Calculated properties

crystal & symmetry & system & functional & surface energy σ [J/m²] \\
\hline
(010)-oriented ordered Hf$_{0.5}$Zr$_{0.5}$O$_{2}$ surface & Pc & d$_{slab}$ = 15.7 Å & DFT-PBEsol & 1.5 \\